| Compound | Symmetry | Theory | Volume [Å3/atom] |
|---|---|---|---|
| rhombohedral TlBi2CrO6 | R3 | r2SCAN+U | 13.8 |
| SrMg3Pt2 | C2/m | r²SCAN | 21.6 |
| monoclinic Pb2GeCl6 | P21/c | r2SCAN+rVV10 | 26.0 |
| orthorhombic RhPd5Pt6 | Immm | r²SCAN | 15.0 |
| VFe3Rh4 | Pmma | r²SCAN | 13.5 |
| orthorhombic ScHf | Pmmn | r²SCAN | 23.2 |
| orthorhombic Hf2PdPt | Amm2 | r²SCAN | 18.6 |
| tetragonal SrMg2AuZn | I4mm | r²SCAN | 23.8 |
| orthorhombic Sc6CuAg5 | Immm | r²SCAN | 19.4 |
| trigonal TlPbPuBr6 | P-31c | r2SCAN+U | 39.6 |
| orthorhombic K2Ni3Te4 | Fmmm | r2SCAN+rVV10 | 26.9 |
| monoclinic AuCrS4 | P2/m | r²SCAN | 19.5 |
| monoclinic NaY2IrO6 | P21/c | r²SCAN | 12.2 |
| orthorhombic Sc2ZrPt3 | Cmmm | r²SCAN | 18.1 |
| orthorhombic SrLaAgSi3 | Fmmm | r²SCAN | 23.1 |
| tetragonal CuGaBr4 | P-42c | r2SCAN+rVV10 | 27.9 |